Computed values

compound; case; functional; remark; result
an N vacancy near the interface of Al2O3 on GaN(0001); 4.1 Å into the GaN from interface 1, the Ga face, (0001), of GaN against Al2O3; DFT-r2SCAN; "one site in one model; one charge is only metastable; the same calculation in HSE06 missed its lab check"; "E(+3/+2) − E_V, with E_V of GaN -0.06 eV; E(+3/+1) − E_V, with E_V of GaN -0.07 eV; E(+2/+1) − E_V, with E_V of GaN -0.08 eV; E(0/-1) − E_V, with E_V of GaN 2.44 eV"
N vacancy near the interface of Si3N4 on the polar faces of GaN; interface 1 between GaN (Ga face, (0001)) and amorphous Si3N4, 3.4 Å into the Si3N4; DFT-r2SCAN; "one site in one model; the same calculation in HSE06 missed its lab check"; E(+1/0) − E_V, with E_V of GaN 2.10 eV
O vacancy with added N near the Al2SiO5/GaN(0001) interface; interface 1 between GaN (Ga face, (0001)) and amorphous Al2SiO5, 0.8 Å into the Al2SiO5; TASK; "one site in one model; a metastable level in HSE06; the same calculation in HSE06 missed its lab check"; E(+2/+1) − E_V, with E_V of GaN 1.09 eV
an O vacancy near the interface of SiO2 on GaN(1-100); 4.5 Å into the amorphous SiO2 from interface 1, at a site bonded to 2 Si; HISS; "one site in one model; not converged with the cell's size; the same calculation in HSE06 missed its lab check"; E(+2/0) − E_V, with E_V of GaN 1.23 eV
interfacial N-vacancy–H complex in the coherently strained Al0.25Ga0.75N/GaN(0001) heterostructure; 1.0 Å into the Al0.25Ga0.75N from interface 1, the Ga face, (0001), of GaN against Al0.25Ga0.75N; TASK; "one site in one model; one charge is only metastable; the passivant doesn't stay bonded at the defect; its depth differs with its charge; the same calculation in HSE06 missed its lab check"; "E(+4/+2) − E_V, with E_V of GaN -0.81 eV; E(+3/+2) − E_V, with E_V of GaN -1.83 eV"
near-interface H interstitial at coherently strained Al0.5Ga0.5N on GaN(0001); in GaN, 2.7 Å from the Ga-face GaN(0001)/Al0.5Ga0.5N interface (no. 1), bonded to 1 N for q = +1 and 3 Ga for q = -1; TASK; "one site in one model; one charge is only metastable; its depth differs with its charge; the same calculation in HSE06 missed its lab check"; E(+1/0) − E_V, with E_V of GaN 3.45 eV
vacant O site near the boundary between HfO2 and GaN(0001); interface 1 between GaN (Ga face, (0001)) and amorphous HfO2, 0.8 Å into the HfO2; DFT-HSE06; "one site in one model; one charge is only metastable; includes a wider rearrangement of the stack; this method missed its lab check"; "E(0/-1) − E_V, with E_V of GaN 4.39 eV; E(0/-2) − E_V, with E_V of GaN 4.31 eV"